{"compound": "aqueous [Pb(HO2)3]⁻", "system": "distorted trigonal pyramidal, singlet, ligand bound by 3 O, protonated at O ×3; ligand, in any protonation state: peroxide", "method": "ωB97M-V/SMD//B3LYP-D4 with no outer waters", "Pb–O(ligand) Wiberg bond index": 0.42}